crystal, space group, case, theory, hole mass (harmonic mean over directions) [m_e], energy relative to the unstrained cell [meV/atom], "uniaxial stress, positive in tension [GPa]"
scandium orthoaluminate, R3c, uniaxial [1-100] strain of +2%, GGA-PBEsol, 1.040, 3.326, 5.473